compound & system & theory & remark & E$_a$,app (from the gas-phase reactant) [eV] \\
\hline
reaction Ru(C6H6)(chd)* → Ru(chd)* + C6H6* on Ru(10-15) precovered with 1.2 chd per nm² & 1.69 nm² cell, chd: 1,3-cyclohexadiene & RPBE//rev-vdW-DF2 & DFT didn't follow the whole path & 0.00 \\